{"compound": "BaGdCuTeSe2", "space_group": "Cmcm, orthorhombic", "method": "r2SCAN+rVV10", "effective hole mass parallel to a [m_e]": 0.27, "m*_h,∥c [m_e]": 0.98, "hole effective mass along the b axis [m_e]": 2.7}
{"compound": "LiHgSBr", "space_group": "Pmma, orthorhombic", "method": "r2SCAN+rVV10", "hole effective mass along the b axis [m_e]": 1.7, "effective hole mass parallel to a [m_e]": 1.8, "m*_h,∥c [m_e]": 5.0}